GGA-PBEsol run on Hf2PtNiSi2 (R3m, No. 160) finished: bulk modulus B_0 = 169 GPa